We ran r2SCAN+rVV10 on the reaction Se-Se + CH3OH → Se-OCH3 + H-Se of one molecule with one Se-Se bond in amorphous phase of GeSe2 (at one 2.31 Å bond picked for a low product, with the attacked Se bonded to 1 Se and 1 Ge, and the leaving Se to 1 Se and 1 Ge at an angle of 108° to the bond) (remark: barely checked against measurements; a learned potential made the glass; probably about 0.2 eV too low, to judge by coupled cluster on molecules; the highest of 2 saddles) and found that its transition-state energy (relative to the free gas and the empty glass) is 1.98 eV and its activation barrier (from the molecule's lowest state beside the bond) is 2.48 eV.
When the etch step (*N)(*O)2Si(NH2) + HCl(g) → (*N)(*O)2SiCl + NH3(g) (HCl replacing NH2) on amorphous Si2N2O surface with 1.7 NH2/nm², 3.4 OH/nm² and 3.4 NH/nm² (at the Si that starts bonded to O at 1.63, O at 1.64, N at 1.71 and N at 1.72 Å, whose 1.71 Å bond breaks, 1.18 nm² cell) is calculated with r2SCAN+rVV10 (remark: this method missed its lab check on barriers; a higher saddle may lie on the way; its edge-sharing tetrahedra may be unusually reactive; one patch of a glass that a learned potential made; one site of one small amorphous model; the saddle covers only a later part of the step; the surface is metastable, as it has a lower form), the transition-state energy (relative to the separated reactants) is -0.15 eV.
We ran RPBE//r2SCAN+rVV10 on the reaction O-AlMeCl* + O3 → O-AlCl(OOOMe)* (oxidant's insertion; following O-H* + AlMe2Cl → O-AlMeCl* + CH4; the grafted Al is bonded to one O and two OH of the surface) on hydroxylated α-Al2O3(0001), with 15.3 bridging OH per nm² (1.37 nm² cell) (remark: not checked against measurements; a barrierless path may exist; a higher saddle may lie on the way; one determinant describes ozone poorly; the saddle covers only a later part of the step) and found that its transition-state energy (relative to the separated reactants) is -0.59 eV.
When the reaction NH3(g) → NH2* + H* (dissociative adsorption) at two neighbouring top atoms (bare C and bare C) on diamond (111) face with all other surface sites capped by H atoms (0.88 nm² cell) is calculated with RPBE//r2SCAN+rVV10 (remark: r2SCAN+rVV10 missed its lab check on barriers; a spin crossing wasn't calculated; a structure isn't fully relaxed; its electronic state is in doubt), the transition-state energy (relative to the separated reactants) is 0.62 eV.
We ran PBE0-D3(BJ) on r2SCAN+rVV10 geometries on the reaction S-S + HBr → S-Br + H-S of one molecule with one S-S bond in amorphous phase of GeS2 (at one 2.06 Å bond picked as typical, with the attacked S bonded to 1 S and 1 Ge, and the leaving S to 1 S and 1 Ge at an angle of 102° to the bond) (remark: barely checked against measurements; a learned potential made the glass; probably about 0.2 eV too low, to judge by coupled cluster on molecules; the highest of 2 saddles; a higher saddle may lie on the way) and found that its transition-state energy (relative to the free gas and the empty glass) is 1.21 eV and its activation barrier (from the molecule's lowest state beside the bond) is 1.74 eV.
We ran RPBE//r2SCAN+rVV10 on the etch step (*Si)2SiBr2 + Br(g) → (*Si)SiBr3 + *Si• (Br• breaking the Si-Si back bond; once the site has reacted with 1 HBr) on Si(100)-(2×1) surface with every surface dimer terminated by one H per atom (1.18 nm² cell) (remark: r2SCAN+rVV10 missed its lab check on barriers; a barrierless path may exist; a structure isn't fully relaxed; its electronic state is in doubt; semilocal DFT tends to lower or remove radicals' barriers; the path was followed in a higher electronic state; without the halogen atom's spin-orbit coupling) and found that its transition-state energy (relative to the separated reactants) is -0.62 eV.
When the reaction Si-O + H2S → Si-SH + H-O of one molecule with one Si-O bond in amorphous SiOCN with 11% H (modelled as Si40O40N18C10H14) (at one 1.63 Å bond picked for a low transition state, with the attacked Si bonded to 4 O, and the leaving O to 2 Si at an angle of 156° to the bond) is calculated with rev-vdW-DF2 on r2SCAN+rVV10 geometries (remark: barely checked against measurements; the glass is a bond-switching model; probably about 0.2 eV too low, to judge by coupled cluster on molecules), the transition-state energy (relative to the free gas and the empty glass) is 0.91 eV and the activation barrier (from the molecule's lowest state beside the bond) is 1.47 eV.
We ran r2SCAN+rVV10 on the reaction Hf-O + H2S → Hf-SH + H-O of one molecule with one Hf-O bond in amorphous phase of HfO2 (at one 2.12 Å bond picked for a low transition state, with the attacked Hf bonded to 7 O, and the leaving O to 3 Hf at angles of 103° and 141° to the bond) (remark: barely checked against measurements; a learned potential made the glass; other bonds change too; probably about 0.2 eV too low, to judge by coupled cluster on molecules; the search is unsure in glasses with a metal; the attacked bond doesn't fully break; a higher saddle may lie on the way) and found that its transition-state energy (relative to the free gas and the empty glass) is 1.21 eV and its activation barrier (from the molecule's lowest state beside the bond) is 0.88 eV.
When the reaction In-O + H2 → In-H + H-O of one molecule with one In-O bond in amorphous InGaZnO4 (at one 2.18 Å bond picked as typical, with the attacked In bonded to 5 O, and the leaving O to 1 Ga, 1 Zn and 1 In at angles of 114° and 126° to the bond) is calculated with rev-vdW-DF2 on r2SCAN+rVV10 geometries (remark: barely checked against measurements; a learned potential made the glass; probably about 0.2 eV too low, to judge by coupled cluster on molecules; the search is unsure in glasses with a metal; reducing the cations instead may be far more favourable), the transition-state energy (relative to the free gas and the empty glass) is 1.74 eV and the activation barrier (from the molecule's lowest state beside the bond) is 0.44 eV.
When the reaction Si-C + HCl → Si-Cl + H-C of one molecule with one Si-C bond in amorphous Si40C44H60 (SiC:H, [H] = 42 at.%) (mean over 3 typical bonds) is calculated with rev-vdW-DF2 on r2SCAN+rVV10 geometries (remark: barely checked against measurements; the glass is a bond-switching model; probably about 0.2 eV too low, to judge by coupled cluster on molecules; many such bonds gave no path; at some sites a higher saddle may lie on the way), the transition-state energy (relative to the free gas and the empty glass) is 2.51 eV and the activation barrier (from the molecule's lowest state beside the bond) is 1.57 eV.
We ran r2SCAN+rVV10 on the reaction As-Se + H2 → As-H + H-Se of one molecule with one As-Se bond in amorphous phase of As2Se3 (at one 2.52 Å bond picked for a low product, with the attacked As bonded to 3 Se, and the leaving Se to 2 As at an angle of 87° to the bond) (remark: barely checked against measurements; a learned potential made the glass; probably about 0.2 eV too low, to judge by coupled cluster on molecules) and found that its transition-state energy (relative to the free gas and the empty glass) is 1.32 eV and its activation barrier (from the molecule's lowest state beside the bond) is 1.29 eV.
We ran PBE0-D3(BJ) on r2SCAN+rVV10 geometries on the reaction Sn-O + NH3 → Sn-NH2 + H-O of one molecule with one Sn-O bond in amorphous phase of ZnSnO3 (at one 2.06 Å bond picked as typical, with the attacked Sn bonded to 6 O, and the leaving O to 2 Zn and 2 Sn at angles of 91°, 98° and 104° to the bond) (remark: barely checked against measurements; a learned potential made the glass; other bonds change too; probably about 0.2 eV too low, to judge by coupled cluster on molecules; the search is unsure in glasses with a metal; the attacked bond doesn't fully break; includes a lasting rearrangement of the glass) and found that its transition-state energy (relative to the free gas and the empty glass) is 2.01 eV.
We ran r2SCAN+rVV10 on the reaction Si-N + HBr → Si-Br + H-N of one molecule with one Si-N bond in amorphous Si4O5N2 (lowest found in a search over such bonds) (remark: barely checked against measurements; a learned potential made the glass; probably about 0.2 eV too low, to judge by coupled cluster on molecules; the attacked bond doesn't fully break) and found that its transition-state energy (relative to the free gas and the empty glass) is -0.22 eV.
We ran rev-vdW-DF2 on r2SCAN+rVV10 geometries on the reaction Si-O + HBr → Si-Br + H-O of one molecule with one Si-O bond in normal-density SiO2 continuous random network generated by bond switching (at one 1.63 Å bond picked for a low product, with the attacked Si bonded to 4 O, and the leaving O to 2 Si at an angle of 133° to the bond) (remark: barely checked against measurements; the glass is a bond-switching model; probably about 0.2 eV too low, to judge by coupled cluster on molecules) and found that its transition-state energy (relative to the free gas and the empty glass) is 0.64 eV and its activation barrier (from the molecule's lowest state beside the bond) is 1.09 eV.
When the reaction Ge-Se + H2 → Ge-H + H-Se of one molecule with one Ge-Se bond in amorphous GeSe (at one 2.53 Å bond picked for a low transition state, with the attacked Ge bonded to 2 Se and 1 Ge, and the leaving Se to 2 Ge at an angle of 99° to the bond) is calculated with r2SCAN+rVV10 (remark: barely checked against measurements; a learned potential made the glass; probably about 0.2 eV too low, to judge by coupled cluster on molecules; the highest of 2 saddles; a higher saddle may lie on the way), the transition-state energy (relative to the free gas and the empty glass) is 0.85 eV and the activation barrier (from the molecule's lowest state beside the bond) is 0.83 eV.
When the reaction B-O + CH3OH → B-OCH3 + H-O of one molecule with one B-O bond in B- and P-doped silica glass with B:P:Si = 3:2:14 (simulated as Si28B6P4O75) (at one 1.36 Å bond picked as typical, with the attacked B bonded to 3 O, and the leaving O to 1 B and 1 Si at an angle of 139° to the bond) is calculated with PBE0-D3(BJ) on r2SCAN+rVV10 geometries (remark: barely checked against measurements; the glass is a bond-switching model; probably about 0.2 eV too low, to judge by coupled cluster on molecules), the transition-state energy (relative to the free gas and the empty glass) is 1.28 eV.
When the reaction Si-O + CH3OH → Si-OCH3 + H-O of one molecule with one Si-O bond in silicon oxycarbide (amorphous, 9 at% C, 0 at% H, model formula Si42C10O64) (at one 1.68 Å bond picked for a low product, with the attacked Si bonded to 3 O and 1 C, and the leaving O to 2 Si at an angle of 125° to the bond) is calculated with r2SCAN on r2SCAN+rVV10 geometries (remark: barely checked against measurements; the glass is a bond-switching model; probably about 0.2 eV too low, to judge by coupled cluster on molecules), the transition-state energy (relative to the free gas and the empty glass) is -0.01 eV and the activation barrier (from the molecule's lowest state beside the bond) is 0.25 eV.
When the reaction La-O + CH3OH → La-OCH3 + H-O of one molecule with one La-O bond in amorphous phase of La2Si2O7 (at one 2.74 Å bond picked as typical, with the attacked La bonded to 7 O, and the leaving O to 4 La at angles of 94°, 105° and 133° to the bond) is calculated with rev-vdW-DF2 on r2SCAN+rVV10 geometries (remark: barely checked against measurements; a learned potential made the glass; other bonds change too; probably about 0.2 eV too low, to judge by coupled cluster on molecules; the search is unsure in glasses with a metal), the transition-state energy (relative to the free gas and the empty glass) is 1.83 eV and the activation barrier (from the molecule's lowest state beside the bond) is 0.22 eV.
When the reaction Si-OH + HBr → Si-Br + H2O of one molecule with one Si-OH bond in amorphous SiO2 containing one OH for every six silicon atoms (simulated as Si36O75H6) (lowest found in a search over such bonds) is calculated with PBE0-D3(BJ) on r2SCAN+rVV10 geometries (remark: barely checked against measurements; the glass is a bond-switching model; probably about 0.2 eV too low, to judge by coupled cluster on molecules), the transition-state energy (relative to the free gas and the empty glass) is 0.57 eV.
When the reaction Si-Si + NH3 → Si-NH2 + H-Si of one molecule with one Si-Si bond in amorphous Si40O70 (SiOₓ, x = 1.75) (at one 2.32 Å bond picked as typical, with the attacked Si bonded to 3 O and 1 Si, and the leaving Si to 2 O and 2 Si at angles of 106°, 106° and 117° to the bond) is calculated with PBE0-D3(BJ) on r2SCAN+rVV10 geometries (remark: barely checked against measurements; the glass is a bond-switching model; probably about 0.2 eV too low, to judge by coupled cluster on molecules; the search may have missed a lower form), the transition-state energy (relative to the free gas and the empty glass) is 2.94 eV.
When the reaction N2H4(g) → NH2* + NH2* (dissociative adsorption; NH2 goes to the In rest atom and NH2 to the In adatom) at an adatom and the nearest rest atom (bare In and bare In) on bare InN(0001)-2×2 surface with In adatoms (1.30 nm² cell) is calculated with rev-vdW-DF2//r2SCAN+rVV10 (remark: r2SCAN+rVV10 missed its lab check on barriers; a structure isn't fully relaxed; its electronic state is in doubt), the transition-state energy (relative to the separated reactants) is -0.89 eV.
We ran rev-vdW-DF2//r2SCAN+rVV10 on the etch step Cl(g) → Cl (on its neighbour Si), with none of the surface's bonds parted (the first reaction of Cl• near the Si-Si back bond of (*GeCl)(*Si)2SiCl) on Si0.5Ge0.5(100)(2×1) with one Cl per dimer atom (near the site: one Si atom starts bonded to Si at 2.35, Ge at 2.38, Ge at 2.40, Ge at 2.40 Å, 1.22 nm² cell) (remark: r2SCAN+rVV10 missed its lab check on barriers; another bond may react more easily; its electronic state is in doubt; one random arrangement of the alloy; semilocal DFT tends to lower or remove radicals' barriers; the etchant has already bound at the start; the saddle may be that of another motion; without the halogen atom's spin-orbit coupling) and found that its transition-state energy (relative to the separated reactants) is -1.75 eV.
When the reaction Si-O + HBr → Si-Br + H-O of one molecule with one Si-O bond in amorphous Si36F8O68 representing fluorosilicate glass (SiOF) with 7 at.% F (at one 1.62 Å bond picked as typical, with the attacked Si bonded to 4 O, and the leaving O to 2 Si at an angle of 142° to the bond) is calculated with rev-vdW-DF2 on r2SCAN+rVV10 geometries (remark: barely checked against measurements; the glass is a bond-switching model; probably about 0.2 eV too low, to judge by coupled cluster on molecules; the highest of 2 saddles), the transition-state energy (relative to the free gas and the empty glass) is 1.76 eV and the activation barrier (from the molecule's lowest state beside the bond) is 2.17 eV.
When the etch step (*Ge)3GeCl + Cl(g) → (*Ge)2GeCl2 + *Ge• (Cl• breaking the Ge-Ge back bond) on Ge(111) with one Cl on each top Ge atom (1.25 nm² cell) is calculated with RPBE//r2SCAN+rVV10 (remark: r2SCAN+rVV10 missed its lab check on barriers; a barrierless path may exist; a lower path may exist; its electronic state is in doubt; semilocal DFT tends to lower or remove radicals' barriers; the saddle may be that of another motion; without the halogen atom's spin-orbit coupling), the transition-state energy (relative to the separated reactants) is 0.45 eV.